Calculated properties

* ZrTiN (C2/m): DFT-PBEsol minimum optical phonon frequency ω_min at the Γ point (imaginary modes negative) 164.1 cm^-1
* Al₂Cu₂S₃Te (#5), As substitutional on Te (AsTe), 1 out of 4: DFT-r2SCAN computed maximum bandgap in the neighbourhood of the Fermi energy 1.507 eV, computed highest occupied to lowest unoccupied eigenvalue gap 0.000 eV